Computed values

Formula	Case	Method	Remark	Result
interstitial O near the interface of SiO2 on Si0.5Ge0.5(001) strained to Si	0.9 Å into the Si0.5Ge0.5 from interface 2, 2 Si neighbours at charge 0, 2 Si at charge -2	DFT-HSE06	one site in one model; its depth differs with its charge	net magnetic moment (spin only) in charge state -2 0.00 μB; minimum bond length at the O atom (O–Si bond), charge state -2 1.601 Å; intrinsic atomic orbital charge, O atom, q = -2 -0.94 e
Hf on Si's site near the interface of Hf0.5Zr0.5O2/SiO2 on Si(001)	0.8 Å into the amorphous SiO2 from interface 2, the first interface of SiO2 with Hf0.5Zr0.5O2, at a site bonded to 4 O	DFT-HSE06	one site in one model	net magnetic moment (spin only) in charge state 0 0.00 μB; minimum bond length at the Hf atom (Hf–O bond), charge state 0 1.954 Å; intrinsic atomic orbital charge, Hf atom, q = 0 1.61 e
O vacancy near the interface of HfO2/SiO2 on the (001) surface of Si	in amorphous HfO2, 4.6 Å away from interface 3, which is the second interface between SiO2 and HfO2, with 3 bonds to Hf	DFT-HSE06	one site in one model	net magnetic moment (spin only) in charge state 0 0.00 μB; minimum hafnium–hafnium separation across the vacancy in the 0 charge state 3.52 Å
Si vacancy with added 2 H near the interface of nitrided SiO2 on 4H-SiC(11-20)	4H-SiC side, 2.2 Å from interface no. 1	DFT-HSE06	one site in one model; a broken-symmetry spin state	net magnetic moment (spin only) in charge state 0 0.00 μB; largest atomic Hirshfeld spin population, on C, charge state 0 0.57 μB
interstitial O near the interface of amorphous HfO2 on amorphous InGaZn4O7	0.3 Å into the amorphous HfO2 from interface 2, bonded to 1 O at charge +2, bonded to 1 Hf + 1 In + 1 Zn at charge -2	DFT-HSE06	one site in one model	net magnetic moment (spin only) in charge state -2 0.00 μB; minimum bond length at the O atom (O–Zn bond), charge state -2 1.985 Å; intrinsic atomic orbital charge, O atom, q = -2 -0.98 e
Ti on Hf's site near the interface of monoclinic HfO2(001) on amorphous SiO2	interface 2, 0.8 Å deep in monoclinic HfO2, 7 bonds to O	DFT-HSE06	one site in one model	net magnetic moment (spin only) in charge state -2 0.00 μB; minimum bond length at the Ti atom (Ti–O bond), charge state -2 1.873 Å; intrinsic atomic orbital charge, Ti atom, q = -2 1.14 e
vacant Ga site near the interface of pseudomorphic Al0.5Ga0.5N on GaN(0001)	GaN side of interface 1, the Ga-face (0001) of GaN facing Al0.5Ga0.5N, 3.6 Å in, 4 N neighbours	DFT-HSE06	one site in one model	net magnetic moment (spin only) in charge state -1 2 μB; minimum nitrogen–nitrogen separation across the vacancy in the -1 charge state 3.42 Å; largest atomic Hirshfeld spin population, on N, charge state -1 0.74 μB
V_O + N near the interface of amorphous Al2O3 on beta-Ga2O3(-201)	in the amorphous Al2O3, 0.7 Å away from interface 2	DFT-HSE06	one site in one model	net magnetic moment (spin only) in charge state +5 0.00 μB; minimum bond length at the N atom (N–O bond), charge state +5 1.180 Å; intrinsic atomic orbital charge, N atom, q = +5 0.40 e